Calculations on the (001) surface of PtBiSe in P213 (9.7 Å film) with r2SCAN meta-GGA yield an average distance from each atom to its closest neighbor of 2.615 Å, a film thickness (nucleus to nucleus) of 8.214 Å and a shortest interatomic distance of 2.521 Å.